First-principles data

formula	space group	case	method	remark	result
amorphous Al2O3 film surface with an areal OH density of 7.2/nm²	-	H2 adsorbed on a full inhibitor layer of acetic acid (bound by AcOH + OH* → C2H3O2* + H2O; 5.4 per nm²), in-plane cell area 1.11 nm²	transition-state theory on HSE06-D3(BJ)//r²SCAN+rVV10	r2SCAN+rVV10 missed its lab check on layers' densities and losses; one patch of a glass that a learned potential made; the reference surface relaxed to a lower form; the slab has a lower form	log10 k_des (k_des in s⁻¹) for desorption of the intact molecule at 250 °C 13.0; log10 k_des (k_des in s⁻¹) for desorption of the intact molecule at 350 °C 13.0; log10 k_des (k_des in s⁻¹) for desorption of the intact molecule at 450 °C 13.0
amorphous In-Ga-Zn oxide (In:Ga:Zn = 1:3:6)	-	Ga atom (bonded to 4 O at 1.79 to 1.93 Å), defect-free, quenched sample 1	HSE06 on r²SCAN geometries	such values missed their lab check; a learned potential made the glass	⁷¹Ga quadrupole coupling constant (C_Q) 22.4 MHz
monoclinic InGaZnO4	P2/m	O(i)-W(In) pair, +3 charge state, on the indium site bonded to 6 O at 2.17–2.23 Å and the oxygen site bonded to 1 Ga at 1.94 Å and 3 In at 2.21–2.23 Å, gallium and zinc arranged in rows	r2SCAN meta-GGA	-	Bader charge of one O atom 1.0 Å from the defect center -0.60 e; O QTAIM charge (single atom, 2.0 Å from the defect centre, lower-valued of 2 site types there) -1.22 e; Bader charge of one O atom 2.0 Å from the defect center (higher value of the 2 types at that distance) -1.16 e; Bader charge of one O atom 2.1 Å from the defect center (3rd highest of 3 distinct values at that distance) -1.24 e; Bader atomic charge of a single oxygen atom located 2.1 Å from the centre of the defect, ranked 2nd highest by value of 3 types at that distance -1.18 e; q_Bader(O) for one atom at 2.1 Å from the defect center (maximum over the 3 site types there) -0.67 e
I loss from SiClI* to give SiCl* and I* on Si-terminated C49-TiSi2(021) (a axis shortest, b axis longest)	-	-	r²SCAN+rVV10//rev-vdW-DF2	the same calculation in rev-vdW-DF2 missed its lab check; the saddle is mainly another motion than the bond's breaking	reaction barrier measured from the adsorbed reactant 0.29 eV
a-In–Ga–Zn–O with cation ratio In:Ga:Zn = 3:1:2	-	In atom (bonded to 6 O at 2.13 to 2.28 Å), melt-quench model no. 7, without defects	HSE06 on r²SCAN geometries	such values missed their lab check, which had only other elements; a learned potential made the glass	C_Q(¹¹⁵In) 78 MHz
α-cristobalite SiO2(101) with 4.9 Si-H per nm²	-	reaction BuSH → SBu* + H* (by S-H scission, opening one of the surface's Si-O bonds; BuSH = butanethiol), 1.63 nm² cell, gas at 10 Pa	transition-state theory on optB88-vdW//r²SCAN+rVV10	r2SCAN+rVV10 missed its lab check on sticking probabilities; with estimated vibrations	log10(k/s⁻¹) from the adsorbed state at 250 °C -5.4
the reaction Ru(PhEt)(chd)* → Ru(cyclo[C(CHCH3)CHCHCHCHCH])(chd)* + H* on Ru(0001) precovered with 7.5 O per nm²	-	1.59 nm² cell, PhEt: ethylbenzene, chd: 1,3-cyclohexadiene	RPBE//rev-vdW-DF2	the reactant is unbound in this method, so this means little	reaction barrier measured from the adsorbed reactant 0.56 eV
a-In–Ga–Zn–O with cation ratio In:Ga:Zn = 4:1:1	-	O atom (bonded to 3 In and 1 Zn; 3.62 Å from the defect) at an O vacancy holding two H (charge +2; as one H on metal and a hydroxyl; the missing O was bonded to 3 In and 1 Zn; nearest metals Zn at 1.9 Å, In at 2.1 Å, In at 2.2 Å, In at 2.4 Å and In at 3.6 Å)	HSE06 on r²SCAN geometries	such values missed their lab check; a learned potential made the glass	C_Q (e²qQ/h) of ¹⁷O -2.87 MHz